Calculated properties

r2SCAN+rVV10 gives calcium chlorite (space group Ccce, No. 68) a mean Bader basin volume V_Bader of Ca of 11.8 Å³, a mean Bader basin volume V_Bader of Cl of 16.4 Å³ and a mean Bader basin volume V_Bader of O of 13.4 Å³.